Relaxed structures from a DFT study of a Ge vacancy near the interface of pseudomorphic Si0.5Ge0.5 on Si(001)

They can include metastable forms and reference structures, such as a clean host or a free molecule. Learned potentials proposed many of the starting structures, and made any amorphous part.

A periodic cell (Ge119Si360), relaxed in HSE06:
479
Lattice="12.174 12.174 0 -12.174 12.174 0 0 0 33.1968" pbc="T T T"
Si -0.586 1.819 0.676
Ge -1.832 5.471 0.666
Ge 1.834 6.67 0.714
Si -6.711 7.966 0.689
Si 5.463 7.972 0.689
Ge -3.061 9.164 0.7
Ge 9.115 9.167 0.704
Ge 0.628 10.312 0.7
Si -7.907 11.573 0.728
Si 4.268 11.576 0.729
Ge -4.267 12.771 0.692
Ge 7.907 12.775 0.693
Si -0.582 13.993 0.676
Si -9.131 15.197 0.733
Si 3.042 15.193 0.734
Si -5.503 16.443 0.672
Si 6.67 16.44 0.673
Ge -1.83 17.647 0.668
Ge 1.832 18.841 0.718
Ge 0.626 22.485 0.701
Ge 0.021 0.021 2.112
Ge -1.182 3.629 2.101
Si 2.41 4.817 2.111
Ge -6.102 6.11 2.055
Ge 6.072 6.116 2.052
Ge -2.391 7.318 2.128
Si 1.23 8.497 2.122
Si -7.281 9.763 2.096
Si 4.893 9.769 2.099
Si -3.696 10.962 2.126
Si 8.478 10.968 2.128
Ge 0.028 12.196 2.114
Si -8.523 13.382 2.111
Si 3.653 13.382 2.117
Ge -4.926 14.63 2.108
Ge 7.245 14.629 2.114
Ge -1.174 15.804 2.1
Si 2.411 16.985 2.113
Ge -2.387 19.495 2.13
Si 1.226 20.67 2.124
Si 0.623 4.26 3.519
Ge 4.225 5.482 3.497
Ge -4.275 6.726 3.53
Si -0.537 7.879 3.511
Ge -9.118 9.148 3.507
Ge 3.054 9.159 3.51
Si -5.492 10.36 3.509
Si 6.681 10.373 3.513
Ge -1.856 11.556 3.507
Ge 10.315 11.558 3.516
Si -10.313 12.789 3.512
Si 1.865 12.791 3.521
Si -6.733 13.965 3.515
Si 5.441 13.965 3.526
Ge -3.046 15.22 3.52
Ge 9.123 15.218 3.529
Si 0.627 16.433 3.527
Ge 4.226 17.642 3.5
Ge -4.276 18.912 3.526
Si -0.537 20.054 3.521
Ge 1.217 2.429 4.939
Si 0.017 6.068 4.882
Si 3.642 7.314 4.899
Si -4.888 8.561 4.895
Si 7.287 8.575 4.892
Ge -1.173 9.698 4.901
Si -9.712 11.004 4.899
Si 2.465 11.01 4.915
Si -6.095 12.17 4.891
Si 6.077 12.175 4.91
Ge -7.315 15.798 4.936
Si 0.027 18.244 4.893
Si 3.641 19.473 4.896
Ge -1.183 21.873 4.912
Ge -3.678 4.873 4.978
Ge -2.447 13.388 4.988
Ge 9.717 13.387 5.001
Ge 1.227 14.604 4.952
Ge 4.861 15.792 4.954
Ge -3.675 17.055 4.961
Ge 1.829 6.675 6.304
Ge -6.704 7.888 6.279
Ge 5.473 7.921 6.279
Ge -3.041 9.078 6.314
Ge 0.639 10.427 6.345
Si -7.91 11.595 6.264
Si 4.263 11.605 6.29
Si -4.325 12.788 6.316
Si 7.842 12.79 6.343
Si -5.489 16.4 6.342
Ge 1.845 18.839 6.323
Ge -3.055 21.264 6.332
Ge 0.645 22.593 6.338
Si -0.601 1.819 6.378
Si 3.03 3.063 6.354
Ge -1.774 5.476 6.359
Si -0.598 13.989 6.379
Si 3.037 15.235 6.382
Si 6.685 16.389 6.369
Ge -1.779 17.659 6.35
Si -1.171 3.625 7.739
Si 2.451 4.864 7.727
Ge 1.193 8.53 7.749
Ge -7.334 9.763 7.675
Ge 4.851 9.783 7.709
Ge -3.61 10.98 7.699
Ge 8.548 10.986 7.738
Ge -8.518 13.393 7.722
Si -4.914 14.59 7.693
Si 7.262 14.586 7.736
Si -1.177 15.804 7.719
Ge -6.085 18.244 7.73
Si 0.004 0.041 7.782
Si -2.449 7.277 7.77
Si -0.003 12.219 7.8
Ge 3.653 13.394 7.764
Si 2.465 17.032 7.763
Ge 6.08 18.225 7.763
Si -2.455 19.454 7.771
Ge 1.203 20.703 7.753
Si 4.237 5.479 9.099
Si -4.251 6.691 9.132
Ge -5.465 10.33 9.091
Si 10.387 11.55 9.149
Si -10.353 12.802 9.142
Si -6.69 14.042 9.115
Ge -3.046 15.188 9.054
Ge 9.138 15.188 9.092
Si -4.259 18.863 9.13
Ge 0.648 4.24 9.172
Ge -0.65 7.905 9.209
Ge -9.131 9.166 9.191
Ge 3.031 9.157 9.189
Ge 6.698 10.362 9.17
Si -1.809 11.548 9.152
Si 1.808 12.798 9.178
Si 5.483 14.042 9.169
Ge 0.626 16.414 9.166
Si 4.245 17.628 9.172
Ge -0.648 20.079 9.2
Ge -3.656 4.87 10.528
Si -9.763 11.03 10.532
Si 2.399 11.001 10.548
Ge -6.057 12.194 10.485
Ge -2.466 13.369 10.548
Si -7.35 15.857 10.452
Ge -3.662 17.023 10.506
Si 1.303 2.407 10.576
Si 0.051 6.073 10.587
Ge 3.664 7.262 10.582
Ge -4.865 8.5 10.565
Ge 7.318 8.486 10.587
Si -1.276 9.761 10.578
Ge 6.118 12.236 10.597
Ge 9.762 13.358 10.568
Si 1.244 14.591 10.589
Si 4.823 15.82 10.555
Si 0.024 18.242 10.579
Ge 3.658 19.454 10.605
Si -1.245 21.939 10.57
Ge -7.925 11.656 11.917
Si -9.049 15.216 11.928
Ge -5.54 16.362 11.91
Ge 0.612 22.562 11.946
Ge -0.532 1.819 11.98
Ge -1.803 5.504 11.961
Si 1.853 6.608 11.992
Si 5.494 7.847 11.99
Si -6.684 7.924 11.992
Si -3.083 9.215 11.983
Si 9.138 9.19 11.971
Ge 0.586 10.355 11.952
Ge 4.219 11.591 11.967
Si -4.306 12.802 11.972
Si 7.955 12.804 12.024
Ge -0.606 13.972 11.981
Si 3.034 15.217 11.972
Ge 6.661 16.411 11.968
Ge -1.827 17.647 11.956
Si 1.809 18.81 11.98
Ge 1.237 8.464 13.347
Ge 4.919 9.709 13.349
Ge -7.283 9.802 13.348
Si -8.018 13.601 13.303
Si -5.325 14.438 13.318
Ge 1.224 20.669 13.348
Ge -1.198 3.665 13.42
Si 2.488 4.795 13.374
Ge -2.501 7.364 13.37
Si -3.667 11.036 13.366
Si 8.635 11.008 13.367
Si -0.033 12.144 13.396
Si -12.007 12.22 13.402
Si 3.643 13.424 13.362
Si 7.338 14.611 13.386
Ge -1.403 15.762 13.423
Si 2.362 16.999 13.373
Ge -6.121 18.181 13.421
Ge 6.025 18.271 13.422
Ge -2.489 19.508 13.372
Ge 1.83 12.744 14.749
Ge -10.024 12.899 14.698
Si -3.39 15.13 14.739
Si -3.077 3.111 14.783
Si 0.67 4.264 14.764
Si 4.319 5.145 14.838
Si -4.319 6.772 14.8
Ge -0.632 7.95 14.806
Ge 3.119 8.96 14.803
Ge -9.101 9.105 14.795
Ge 6.784 10.383 14.769
Ge -5.552 10.7 14.816
Si -1.85 11.569 14.76
Si 10.468 11.613 14.752
Ge 5.482 14.007 14.778
Si 0.526 16.395 14.752
Si 4.165 17.622 14.795
Si -4.276 18.808 14.792
Ge -0.633 20.124 14.805
Ge 1.289 2.459 16.189
Si -3.682 4.935 16.16
Ge 0.022 6.064 16.188
Si 3.722 7.066 16.19
Ge 7.325 8.478 16.188
Ge -4.926 8.674 16.18
Si -1.244 9.795 16.183
Ge 2.465 10.876 16.194
Ge -9.684 11.002 16.197
Si 6.095 12.175 16.191
Ge -2.524 13.398 16.155
Ge 9.742 13.423 16.154
Ge 1.199 14.611 16.186
Si -7.158 15.369 16.245
Si 4.852 15.85 16.173
Si -3.713 16.985 16.159
Ge -0.01 18.224 16.188
Si 3.643 19.436 16.192
Si -1.212 21.982 16.183
Si -6.256 12.676 16.263
Si 6.683 16.462 17.527
Si -1.882 17.6 17.538
Si -0.585 1.834 17.558
Si -1.854 5.47 17.551
Si 1.87 6.668 17.579
Si -6.733 7.927 17.562
Si 5.465 7.854 17.562
Si -3.04 9.172 17.566
Si 0.579 10.342 17.563
Si -7.881 11.637 17.618
Si 4.296 11.552 17.567
Si -4.33 12.819 17.61
Si 7.902 12.781 17.555
Si -0.659 14.006 17.558
Si -9.061 15.19 17.622
Si 3.063 15.226 17.562
Si -5.489 16.381 17.578
Si 1.835 18.868 17.573
Si -3.008 21.319 17.56
Si 0.604 22.558 17.554
Si -0.007 0.012 18.933
Si -1.218 3.654 18.912
Si 2.468 4.858 18.948
Si -6.086 6.103 18.911
Si -2.437 7.315 18.901
Si 1.221 8.512 18.907
Si 4.868 9.707 18.91
Si -7.298 9.76 18.926
Si -3.686 10.97 18.932
Si 8.515 10.955 18.918
Si -0.023 12.18 18.909
Si 3.657 13.387 18.91
Si 7.299 14.625 18.894
Si -1.235 15.821 18.934
Si 2.444 17.044 18.929
Si -6.094 18.226 18.93
Si -2.432 19.461 18.894
Si 1.216 20.713 18.903
Si -8.553 13.385 19.018
Si -4.839 14.63 18.999
Si 0.612 4.254 20.277
Si 4.269 5.477 20.316
Si -4.257 6.703 20.271
Si -0.607 7.904 20.268
Si 3.037 9.133 20.276
Si -9.139 9.152 20.274
Si -5.483 10.339 20.305
Si 6.692 10.328 20.272
Si -1.843 11.577 20.279
Si 10.337 11.567 20.281
Si -10.383 12.778 20.336
Si 1.817 12.788 20.262
Si -6.693 14.007 20.324
Si 5.481 14.006 20.268
Si -3.023 15.226 20.341
Si 9.126 15.215 20.268
Si 0.608 16.436 20.274
Si 4.269 17.661 20.281
Si -4.255 18.859 20.269
Si -0.608 20.077 20.261
Si -3.65 4.871 21.628
Si 0.002 6.083 21.635
Si 3.649 7.314 21.648
Si 7.304 8.509 21.635
Si -1.223 9.738 21.624
Si 2.427 10.963 21.629
Si 6.083 12.169 21.622
Si 9.728 13.393 21.639
Si 1.216 14.609 21.633
Si 4.874 15.83 21.636
Si 0.005 18.263 21.636
Si 3.653 19.493 21.631
Si -1.225 21.904 21.627
Si 1.197 2.443 21.666
Si -4.866 8.514 21.651
Si -9.754 10.949 21.666
Si -6.087 12.17 21.662
Si -2.428 13.386 21.669
Si -7.303 15.829 21.678
Si -3.644 17.06 21.665
Si -0.629 1.829 23.012
Si 3.033 3.047 23.016
Si -1.826 5.476 22.994
Si 1.822 6.698 23.001
Si -6.698 7.913 23.002
Si 5.479 7.915 23.002
Si -3.038 9.127 23.001
Si 0.602 10.351 22.99
Si -7.919 11.564 23.012
Si 4.256 11.57 22.986
Si -4.259 12.777 23.018
Si 7.904 12.777 22.994
Si -0.598 13.999 23.011
Si 3.044 15.22 22.991
Si -5.472 16.443 23.021
Si 6.7 16.436 22.994
Si -1.815 17.664 23.011
Si 1.83 18.875 22.994
Si -3.045 21.298 22.996
Si 0.591 22.51 23.008
Si -1.227 3.657 24.367
Si 2.429 4.875 24.367
Si 6.085 6.094 24.371
Si -2.432 7.301 24.359
Si 1.211 8.526 24.355
Si -7.305 9.737 24.364
Si 4.868 9.745 24.352
Si -3.649 10.95 24.368
Si 8.518 10.953 24.354
Si 0.003 12.171 24.364
Si 12.163 12.172 24.361
Si -8.528 13.392 24.367
Si 3.651 13.394 24.35
Si -4.865 14.609 24.37
Si 7.303 14.607 24.353
Si -1.213 15.83 24.364
Si 2.436 17.046 24.353
Si 6.086 18.259 24.358
Si -2.431 19.484 24.369
Si 1.211 20.691 24.365
Si 0.602 4.267 25.724
Si 4.258 5.48 25.724
Si -4.261 6.693 25.717
Si -0.61 7.915 25.721
Si 3.041 9.134 25.71
Si -5.479 10.343 25.722
Si 6.692 10.348 25.715
Si -1.825 11.564 25.725
Si 10.339 11.564 25.722
Si -10.356 12.784 25.719
Si 1.83 12.785 25.716
Si -6.697 14.001 25.721
Si 5.476 14.001 25.712
Si -3.038 15.217 25.725
Si 9.123 15.216 25.723
Si 0.612 16.441 25.72
Si 4.26 17.649 25.716
Si -4.259 18.871 25.726
Si -0.61 20.089 25.731
Si 3.04 21.303 25.718
Si 1.214 2.44 27.078
Si -3.657 4.867 27.081
Si -0.003 6.092 27.084
Si 3.646 7.308 27.074
Si -4.871 8.517 27.079
Si 7.302 8.524 27.079
Si -1.219 9.739 27.084
Si -9.742 10.958 27.074
Si 2.438 10.959 27.072
Si -6.088 12.172 27.077
Si 6.085 12.175 27.072
Si -2.432 13.391 27.085
Si 9.736 13.391 27.082
Si 1.221 14.613 27.075
Si -7.304 15.826 27.081
Si 4.87 15.823 27.075
Si -3.651 17.041 27.084
Si -0.001 18.262 27.086
Si 3.647 19.475 27.073
Si -1.221 21.917 27.086
Si -0.608 1.828 28.438
Si 3.043 3.046 28.438
Si -1.83 5.478 28.44
Si 1.825 6.702 28.441
Si -6.701 7.905 28.431
Si 5.474 7.909 28.431
Si -3.049 9.131 28.442
Si 9.124 9.134 28.443
Si 0.614 10.353 28.433
Si -7.917 11.566 28.433
Si 4.261 11.566 28.432
Si -4.265 12.782 28.438
Si 7.906 12.783 28.437
Si -0.602 14.002 28.439
Si 3.046 15.22 28.436
Si -5.478 16.43 28.442
Si 6.692 16.43 28.441
Si -1.827 17.65 28.444
Si 1.826 18.874 28.442
Si 0.611 22.529 28.436
Si -1.216 3.652 29.799
Si 2.44 4.875 29.797
Si 6.08 6.083 29.794
Si -2.446 7.302 29.798
Si 1.219 8.533 29.796
Si -7.308 9.733 29.783
Si 4.869 9.736 29.784
Si -3.656 10.961 29.8
Si 8.517 10.963 29.801
Si -12.162 12.18 29.799
Si 0.014 12.177 29.797
Si -8.525 13.392 29.795
Si 3.651 13.391 29.793
Si -4.875 14.601 29.805
Si 7.297 14.602 29.803
Si -1.213 15.823 29.802
Si 2.44 17.047 29.797
Si 6.077 18.254 29.796
Si -2.445 19.477 29.798
Si 1.218 20.706 29.796
Si -0.614 7.919 31.142
Si -5.493 10.348 31.148
Si -1.818 11.574 31.145
Si 10.355 11.575 31.146
Si -0.614 20.093 31.143
Si 0.62 4.255 31.153
Si 4.261 5.48 31.168
Si -4.278 6.695 31.156
Si -9.125 9.133 31.155
Si 3.051 9.135 31.154
Si 6.683 10.35 31.151
Si -10.337 12.781 31.17
Si 1.839 12.779 31.167
Si -6.71 14.002 31.165
Si 5.464 14.002 31.165
Si -3.043 15.209 31.156
Si 9.129 15.211 31.153
Si 0.621 16.427 31.155
Si 4.259 17.652 31.171
Si -4.276 18.87 31.157
Si 1.236 2.436 32.531
Si -3.692 4.853 32.5
Si 0.005 6.091 32.481
Si 3.671 7.32 32.517
Si -4.899 8.523 32.508
Si 7.277 8.525 32.51
Si -1.219 9.747 32.493
Si -9.7 10.958 32.526
Si 2.476 10.959 32.526
Si -6.12 12.164 32.511
Si 6.055 12.166 32.513
Si -2.405 13.394 32.517
Si 9.767 13.397 32.515
Si 1.239 14.607 32.529
Si -7.329 15.822 32.535
Si 4.843 15.82 32.537
Si -3.69 17.028 32.501
Si 0.007 18.265 32.481
Si 3.668 19.492 32.52
Si -1.22 21.922 32.493

A periodic cell (Ge119Si360, charge -1, net moment 1 μB), relaxed in HSE06:
479
Lattice="12.174 12.174 0 -12.174 12.174 0 0 0 33.1968" pbc="T T T"
Si -0.585 1.818 0.677
Ge -1.832 5.471 0.667
Ge 1.834 6.67 0.715
Si -6.711 7.966 0.691
Si 5.463 7.972 0.69
Ge -3.061 9.164 0.701
Ge 9.115 9.167 0.706
Ge 0.628 10.312 0.701
Si -7.907 11.573 0.729
Si 4.267 11.576 0.73
Ge -4.267 12.772 0.693
Ge 7.908 12.774 0.694
Si -0.582 13.994 0.678
Si -9.131 15.196 0.734
Si 3.042 15.193 0.735
Si -5.503 16.443 0.673
Si 6.67 16.44 0.674
Ge -1.83 17.647 0.67
Ge 1.832 18.842 0.72
Ge 0.626 22.484 0.703
Ge 0.022 0.021 2.116
Ge -1.181 3.628 2.102
Si 2.412 4.817 2.112
Ge -6.102 6.109 2.057
Ge 6.073 6.116 2.053
Ge -2.391 7.318 2.129
Si 1.23 8.497 2.123
Si -7.282 9.763 2.097
Si 4.893 9.769 2.101
Si -3.696 10.962 2.127
Si 8.479 10.967 2.131
Ge 0.027 12.196 2.115
Si -8.523 13.381 2.114
Si 3.652 13.382 2.118
Ge -4.926 14.63 2.111
Ge 7.247 14.629 2.115
Ge -1.175 15.805 2.103
Si 2.41 16.985 2.115
Ge -2.386 19.495 2.134
Si 1.226 20.669 2.127
Si 0.624 4.26 3.521
Ge 4.226 5.481 3.5
Ge -4.274 6.726 3.532
Si -0.537 7.88 3.513
Ge -9.118 9.149 3.511
Ge 3.054 9.159 3.513
Si -5.493 10.361 3.511
Si 6.681 10.373 3.514
Ge -1.857 11.557 3.51
Ge 10.316 11.557 3.52
Si -10.312 12.789 3.516
Si 1.864 12.792 3.522
Si -6.732 13.966 3.519
Si 5.442 13.965 3.526
Ge -3.047 15.221 3.525
Ge 9.125 15.217 3.531
Si 0.626 16.435 3.531
Ge 4.226 17.642 3.503
Ge -4.276 18.911 3.529
Si -0.536 20.055 3.526
Ge 1.22 2.429 4.943
Si 0.019 6.068 4.884
Si 3.644 7.313 4.901
Si -4.89 8.562 4.896
Si 7.288 8.576 4.896
Ge -1.175 9.699 4.903
Si -9.711 11.004 4.905
Si 2.463 11.012 4.916
Si -6.095 12.17 4.896
Si 6.077 12.176 4.91
Ge -7.314 15.797 4.941
Si 0.026 18.244 4.899
Si 3.641 19.473 4.899
Ge -1.181 21.873 4.919
Ge -3.675 4.872 4.979
Ge -2.45 13.388 4.993
Ge 9.721 13.388 5.005
Ge 1.223 14.604 4.955
Ge 4.861 15.791 4.955
Ge -3.675 17.055 4.967
Ge 1.833 6.674 6.306
Ge -6.704 7.889 6.282
Ge 5.474 7.921 6.283
Ge -3.044 9.08 6.315
Ge 0.637 10.429 6.347
Si -7.91 11.596 6.271
Si 4.262 11.606 6.29
Si -4.328 12.789 6.322
Si 7.845 12.791 6.343
Si -5.489 16.4 6.349
Ge 1.844 18.842 6.329
Ge -3.055 21.263 6.338
Ge 0.647 22.594 6.347
Si -0.596 1.818 6.386
Si 3.033 3.062 6.361
Ge -1.771 5.474 6.361
Si -0.602 13.991 6.385
Si 3.035 15.234 6.382
Si 6.687 16.388 6.369
Ge -1.78 17.658 6.359
Si -1.165 3.624 7.746
Si 2.454 4.864 7.732
Ge 1.197 8.53 7.747
Ge -7.333 9.763 7.682
Ge 4.851 9.786 7.709
Ge -3.614 10.98 7.705
Ge 8.552 10.989 7.739
Ge -8.515 13.393 7.732
Si -4.916 14.59 7.703
Si 7.265 14.587 7.737
Si -1.185 15.802 7.731
Ge -6.085 18.245 7.737
Si 0.013 0.044 7.794
Si -2.451 7.277 7.767
Si -0.008 12.219 7.805
Ge 3.651 13.394 7.765
Si 2.461 17.029 7.764
Ge 6.08 18.223 7.763
Si -2.457 19.453 7.781
Ge 1.207 20.705 7.765
Si 4.238 5.48 9.107
Si -4.251 6.689 9.132
Ge -5.467 10.331 9.102
Si -6.689 14.043 9.129
Ge -3.055 15.187 9.073
Ge 9.142 15.185 9.095
Si -4.261 18.86 9.141
Ge 0.656 4.237 9.181
Ge -0.65 7.905 9.2
Ge -9.127 9.17 9.205
Ge 3.032 9.16 9.188
Ge 6.701 10.367 9.167
Si -1.816 11.552 9.159
Si 10.391 11.55 9.154
Si -10.343 12.803 9.162
Si 1.805 12.801 9.18
Si 5.484 14.042 9.167
Ge 0.622 16.414 9.17
Si 4.242 17.623 9.169
Ge -0.648 20.079 9.208
Ge -3.656 4.868 10.529
Si 2.398 11.005 10.548
Ge -6.059 12.192 10.5
Si -7.349 15.86 10.466
Ge -3.681 17.02 10.529
Si 1.321 2.413 10.597
Si 0.048 6.077 10.58
Ge 3.664 7.269 10.584
Ge -4.864 8.493 10.567
Ge 7.319 8.495 10.585
Si -1.273 9.757 10.571
Si -9.743 11.035 10.558
Ge 6.12 12.239 10.596
Ge -2.482 13.363 10.569
Ge 9.771 13.358 10.574
Si 1.237 14.592 10.594
Si 4.821 15.817 10.554
Si 0.018 18.239 10.586
Ge 3.657 19.444 10.603
Si -1.239 21.943 10.577
Ge 0.581 10.363 11.949
Ge -5.553 16.349 11.947
Ge -0.52 1.814 11.988
Ge -1.799 5.498 11.959
Si 1.842 6.623 11.986
Si -6.687 7.909 11.989
Si 5.497 7.862 11.987
Si -3.072 9.202 11.976
Si 9.141 9.191 11.972
Ge 4.219 11.6 11.964
Ge -7.911 11.67 11.959
Si -4.321 12.795 12.003
Si 7.96 12.801 12.024
Ge -0.616 13.977 11.987
Si -9.033 15.224 11.961
Si 3.031 15.22 11.972
Ge 6.66 16.403 11.966
Ge -1.834 17.644 11.964
Si 1.807 18.809 11.981
Ge 0.62 22.565 11.954
Ge 1.232 8.478 13.345
Ge 4.917 9.723 13.348
Ge -1.193 3.662 13.421
Si 2.484 4.83 13.374
Ge -2.497 7.351 13.37
Ge -7.263 9.78 13.351
Si -3.665 11.003 13.366
Si 8.642 11.008 13.37
Si -0.039 12.148 13.397
Si -11.983 12.224 13.416
Si 3.64 13.431 13.362
Si -7.968 13.629 13.355
Si -5.374 14.412 13.366
Si 7.34 14.605 13.386
Ge -1.428 15.757 13.438
Si 2.355 16.998 13.376
Ge -6.138 18.206 13.423
Ge 6.026 18.258 13.421
Ge -2.492 19.51 13.376
Ge 1.229 20.668 13.351
Ge 1.818 12.771 14.747
Ge -9.995 12.907 14.717
Si -3.066 3.085 14.782
Si 0.673 4.268 14.763
Si -4.299 6.71 14.801
Ge -0.633 7.95 14.807
Ge 3.098 9.027 14.803
Ge -9.093 9.102 14.794
Ge 6.787 10.387 14.769
Ge -5.502 10.565 14.838
Si -1.854 11.565 14.758
Si 10.482 11.606 14.752
Ge 5.481 14.007 14.778
Si -3.421 15.12 14.758
Si 0.511 16.402 14.752
Si 4.163 17.618 14.795
Si -4.283 18.811 14.79
Ge -0.632 20.124 14.804
Si 4.269 5.284 14.856
Si -6.198 12.535 16.146
Si -7.221 15.521 16.129
Ge 1.3 2.471 16.194
Si -3.668 4.894 16.163
Ge 0.024 6.066 16.189
Si 3.689 7.163 16.188
Ge 7.324 8.482 16.189
Ge -4.895 8.581 16.179
Si -1.247 9.793 16.184
Ge 2.45 10.92 16.197
Ge -9.662 10.997 16.205
Si 6.096 12.177 16.192
Ge -2.537 13.384 16.162
Ge 9.752 13.408 16.156
Ge 1.188 14.627 16.189
Si 4.851 15.848 16.174
Si -3.734 16.989 16.164
Ge -0.018 18.227 16.19
Si 3.645 19.432 16.193
Si -1.204 21.979 16.185
Si -5.546 16.401 17.541
Si 6.685 16.451 17.529
Si -1.894 17.6 17.534
Si 0.616 22.556 17.55
Si -0.575 1.834 17.555
Si -1.849 5.461 17.552
Si 1.863 6.687 17.584
Si -6.725 7.907 17.565
Si 5.459 7.874 17.565
Si -3.035 9.151 17.571
Si 0.573 10.351 17.565
Si -7.822 11.616 17.583
Si 4.293 11.563 17.57
Si -4.356 12.766 17.582
Si 7.906 12.778 17.555
Si -0.67 14.005 17.554
Si -9.037 15.24 17.591
Si 3.058 15.229 17.562
Si 1.834 18.866 17.57
Si -3.006 21.32 17.558
Si 0.004 0.012 18.927
Si -1.212 3.649 18.915
Si 2.46 4.866 18.945
Si -6.087 6.09 18.915
Si -2.429 7.305 18.906
Si 1.213 8.523 18.913
Si -7.298 9.75 18.921
Si 4.868 9.72 18.914
Si -3.677 10.96 18.931
Si 8.519 10.955 18.918
Si -0.029 12.184 18.912
Si 3.656 13.393 18.913
Si -4.871 14.618 18.934
Si 7.301 14.619 18.896
Si -1.246 15.82 18.928
Si 2.44 17.044 18.929
Si -6.094 18.234 18.923
Si -2.435 19.462 18.893
Si 1.218 20.711 18.903
Si -8.521 13.395 18.953
Si 0.613 4.261 20.279
Si 4.267 5.484 20.308
Si -4.257 6.698 20.272
Si -0.607 7.904 20.277
Si -9.133 9.143 20.272
Si 3.036 9.138 20.277
Si -5.481 10.33 20.298
Si 6.695 10.335 20.275
Si -1.844 11.569 20.283
Si 10.345 11.569 20.276
Si -10.349 12.786 20.296
Si 1.814 12.789 20.262
Si -6.693 14.007 20.3
Si 5.481 14.006 20.271
Si -3.057 15.217 20.301
Si 9.129 15.214 20.268
Si 0.599 16.434 20.269
Si 4.266 17.654 20.284
Si -4.262 18.867 20.267
Si -0.608 20.077 20.258
Si 1.21 2.438 21.647
Si -3.649 4.869 21.629
Si 0.002 6.083 21.641
Si 3.65 7.315 21.646
Si 7.306 8.514 21.637
Si -1.222 9.737 21.631
Si -9.745 10.956 21.646
Si 2.426 10.965 21.631
Si -6.088 12.171 21.646
Si 6.085 12.172 21.626
Si 9.732 13.392 21.637
Si 1.211 14.61 21.631
Si 4.873 15.827 21.64
Si -3.652 17.053 21.645
Si 0.002 18.262 21.632
Si 3.651 19.487 21.633
Si -1.222 21.905 21.623
Si -4.866 8.511 21.65
Si -2.441 13.39 21.651
Si -7.302 15.828 21.661
Si -0.617 1.828 23
Si 3.038 3.046 23.006
Si -1.827 5.477 22.998
Si 1.824 6.699 23.002
Si -6.698 7.909 23.001
Si 5.479 7.918 23.001
Si -3.04 9.126 23.003
Si 0.603 10.349 22.994
Si -7.916 11.565 23.002
Si 4.257 11.57 22.988
Si -4.265 12.777 23.008
Si 7.908 12.779 22.994
Si -0.61 14 23
Si 3.04 15.218 22.991
Si -5.475 16.441 23.01
Si 6.7 16.435 22.996
Si -1.823 17.657 22.998
Si 1.827 18.871 22.993
Si -3.043 21.301 22.994
Si 0.6 22.516 22.995
Si -1.221 3.653 24.361
Si 2.432 4.873 24.363
Si 6.086 6.092 24.365
Si -2.433 7.301 24.361
Si 1.213 8.526 24.357
Si -7.306 9.738 24.358
Si 4.868 9.746 24.352
Si -3.652 10.952 24.363
Si 8.52 10.954 24.354
Si -0.003 12.174 24.358
Si 12.166 12.172 24.355
Si -8.526 13.392 24.359
Si 3.65 13.394 24.351
Si -4.868 14.609 24.362
Si 7.305 14.607 24.354
Si -1.216 15.829 24.357
Si 2.434 17.044 24.353
Si 6.086 18.258 24.359
Si -2.433 19.48 24.36
Si 1.213 20.694 24.356
Si 0.605 4.266 25.72
Si 4.259 5.479 25.721
Si -4.261 6.693 25.719
Si -0.61 7.915 25.722
Si 3.043 9.133 25.712
Si -5.481 10.344 25.719
Si 6.694 10.348 25.714
Si -1.828 11.565 25.721
Si 10.343 11.565 25.718
Si -10.353 12.784 25.714
Si 1.825 12.786 25.713
Si -6.697 14 25.717
Si 5.476 14 25.711
Si -3.041 15.216 25.72
Si 9.128 15.215 25.719
Si 0.609 16.439 25.717
Si 4.259 17.648 25.716
Si -4.259 18.87 25.721
Si -0.61 20.089 25.722
Si 3.04 21.304 25.713
Si 1.216 2.438 27.075
Si -3.655 4.865 27.08
Si -0.002 6.091 27.083
Si 3.648 7.307 27.073
Si -4.872 8.518 27.078
Si 7.303 8.523 27.076
Si -1.22 9.74 27.082
Si -9.741 10.958 27.07
Si 2.435 10.96 27.07
Si -6.089 12.173 27.074
Si 6.085 12.175 27.071
Si -2.434 13.391 27.082
Si 9.738 13.391 27.081
Si 1.218 14.613 27.074
Si -7.303 15.825 27.078
Si 4.87 15.823 27.075
Si -3.652 17.041 27.08
Si -0.001 18.263 27.081
Si 3.647 19.476 27.071
Si -1.221 21.916 27.081
Si -0.606 1.828 28.437
Si 3.044 3.046 28.436
Si -1.829 5.477 28.44
Si 1.826 6.701 28.44
Si -6.702 7.905 28.43
Si 5.475 7.908 28.43
Si -3.05 9.132 28.441
Si 9.125 9.133 28.44
Si 0.612 10.353 28.432
Si -7.917 11.566 28.431
Si 4.26 11.566 28.431
Si -4.266 12.782 28.436
Si 7.907 12.783 28.436
Si -0.604 14.002 28.437
Si 3.045 15.219 28.436
Si -5.478 16.429 28.44
Si 6.694 16.429 28.44
Si -1.827 17.651 28.441
Si 1.826 18.874 28.439
Si 0.611 22.528 28.433
Si -1.215 3.651 29.799
Si 2.44 4.874 29.796
Si 6.08 6.082 29.794
Si -2.446 7.302 29.797
Si 1.219 8.533 29.795
Si -7.308 9.734 29.782
Si 4.869 9.735 29.783
Si -3.657 10.961 29.8
Si 8.517 10.962 29.8
Si -12.162 12.179 29.797
Si 0.013 12.178 29.796
Si -8.524 13.392 29.794
Si 3.651 13.391 29.793
Si -4.875 14.602 29.804
Si 7.298 14.602 29.803
Si -1.213 15.824 29.8
Si 2.44 17.047 29.796
Si 6.077 18.254 29.795
Si -2.445 19.477 29.797
Si 1.218 20.706 29.794
Si -0.614 7.919 31.142
Si -5.493 10.348 31.148
Si 6.683 10.35 31.15
Si -1.818 11.574 31.145
Si 10.355 11.575 31.146
Si -0.614 20.093 31.143
Si 0.62 4.254 31.154
Si 4.261 5.48 31.168
Si -4.278 6.695 31.155
Si -9.125 9.133 31.155
Si 3.051 9.135 31.154
Si -10.337 12.78 31.169
Si 1.838 12.779 31.168
Si -6.71 14.002 31.164
Si 5.464 14.002 31.165
Si -3.043 15.21 31.155
Si 9.13 15.211 31.154
Si 0.621 16.427 31.154
Si 4.259 17.652 31.17
Si -4.276 18.87 31.157
Si 1.237 2.435 32.531
Si -3.691 4.853 32.501
Si 0.006 6.091 32.482
Si 3.671 7.32 32.518
Si -4.899 8.523 32.508
Si 7.277 8.525 32.511
Si -1.219 9.747 32.493
Si -9.7 10.958 32.527
Si 2.476 10.958 32.526
Si -6.12 12.164 32.512
Si 6.055 12.165 32.513
Si -2.405 13.395 32.517
Si 9.767 13.396 32.516
Si 1.238 14.607 32.53
Si -7.329 15.821 32.536
Si 4.844 15.82 32.538
Si -3.689 17.029 32.502
Si 0.007 18.265 32.482
Si 3.668 19.492 32.521
Si -1.219 21.922 32.494
